Calculated properties

| formula | symmetry | functional | remark | RPBE adsorption energy difference ΔE_H − ΔE_CO [eV] |
|---|---|---|---|---|
| hexagonal BaAuSb | P6₃/mmc | RPBE | +0.09 eV on another face | 0.36 |
| B2 YMg | Pm3̄m | RPBE | +1.19 eV on another face | 2.49 |